Calculations on Ta4Co7IrAl4 (Fd-3m) (well-separated dopants) with DFT (r2SCAN) yield a shortest Ir···Ir pair distance d_min of 5.173 Å.